1. NaMnO2 (C2/m), on the lattice of NaNiO2: GGA-PBE magnetic moment per atom 1.00 μB/atom
2. Mn3NiP4O16 (Pm): r2SCAN meta-GGA magnetic moment per atom 0.54 μB/atom
3. TlCdVF$_{6}$ (No. 102): r2SCAN meta-GGA magnetic moment per atom 0.22 μB/atom
4. Cs$_{2}$LiCoF$_{6}$ (No. 166), (0001) biaxial strain, ε = +2%: HSE06 hybrid DFT magnetic moment per atom 0.40 μB/atom
5. Bi$_{2}$FeAlO$_{6}$ (No. 146), (0001) biaxial strain, ε$_{∥}$ = +2%, ε$_{⊥}$ = 0: PBE+U (remark: not the ground state) magnetic moment per atom 0.50 μB/atom
6. MoNiSi (No. 216): GGA-PBE magnetic moment per atom 0.53 μB/atom
7. filled skutterudite LaCo$_{4}$P$_{12}$: GGA-PBE magnetic moment per atom 0.00 μB/atom
8. FePtPd6 (Cmcm): vdW-DF magnetic moment per atom 0.62 μB/atom
9. Ti$_{3}$VO$_{8}$ (No. 8), (001) biaxial strain, ε = +1%: DFT-LDA magnetic moment per atom 0.08 μB/atom
10. NiMn$_{6}$SnO$_{12}$ (No. 8): PBE+U magnetic moment per atom 1.20 μB/atom
11. NiSeO$_{3}$F (No. 14): PBE+U magnetic moment per atom 0.17 μB/atom
12. VPtTe$_{4}$ (No. 10): GGA-PBE magnetic moment per atom 0.27 μB/atom
13. manganese diboride (MnB$_{2}$) (No. 191): AM05 (remark: not the ground state) magnetic moment per atom 0.60 μB/atom; vs experiment: saturation moment per atom = 0.0833 μB (AlB2 type, bulk magnetic measurements)
14. LaGdO$_{2}$S (No. 156), under uniaxial strain of -3% in the [11$\bar{2}$0] direction: GGA-PBE magnetic moment per atom 1.40 μB/atom
15. Cr$_{2}$OSeI$_{2}$ (No. 25): rev-vdW-DF2 magnetic moment per atom 1.00 μB/atom
16. Sc2CoSiN4 (P-6m2): GGA-PBEsol magnetic moment per atom 0.16 μB/atom
17. VWS₄ (P6̄m2, hexagonal), with the lattice vectors of WMoS₄: r2SCAN meta-GGA magnetic moment per atom 0.16 μB/atom
18. GeFe$_{2}$O$_{4}$ (No. 227), under 12 GPa pressure: r2SCAN meta-GGA magnetic moment per atom 1.14 μB/atom
19. Na$_{2}$HfVO$_{4}$ (No. 123): GGA-PBEsol magnetic moment per atom 0.24 μB/atom
20. VCuI$_{2}$F (No. 10), in the VCuBr$_{2}$F lattice: DFT-LDA magnetic moment per atom 0.00 μB/atom
21. KFeSiO4 (Pna21): PBE+U magnetic moment per atom 0.00 μB/atom
22. Sr$_{2}$CaV$_{2}$O$_{7}$ (No. 139): r2SCAN meta-GGA magnetic moment per atom 0.00 μB/atom
23. MoWS4 (P21/c), at 5 GPa: r2SCAN meta-GGA magnetic moment per atom 0.65 μB/atom
24. MnP-type iron(III) phosphide (No. 62), (001) biaxial strain, ε$_{∥}$ = -1.5%, ε$_{⊥}$ = 0: GGA-PBE magnetic moment per atom 0.00 μB/atom
25. MnFe3Pt2Pd2 (Pmmm): LAK magnetic moment per atom 1.84 μB/atom
26. ordered CoSi$_{0.5}$Ge$_{0.5}$ (No. 123), under uniaxial strain of -1% in the [110] direction: GGA-PBEsol magnetic moment per atom 0.28 μB/atom
27. Mn$_{5}$SbO$_{12}$ (No. 12), (001) biaxial strain, ε = +3.6%: LDA+U magnetic moment per atom 0.89 μB/atom
28. Fe$_{5}$Mn$_{3}$Pt$_{2}$ (No. 166): GGA-PBE magnetic moment per atom 1.84 μB/atom
29. Sr2TiRuO6 (I4/m), on the lattice of Sr2HfRuO6: vdW-DF magnetic moment per atom 0.20 μB/atom
30. HfCrN$_{2}$ (No. 164): DFT-LDA magnetic moment per atom 0.57 μB/atom
31. WVS2Te2 (P-6m2): PBE+D3(BJ) magnetic moment per atom 0.15 μB/atom
32. Ba$_{2}$YFe$_{3}$O$_{8}$ (No. 123): r2SCAN meta-GGA magnetic moment per atom 0.00 μB/atom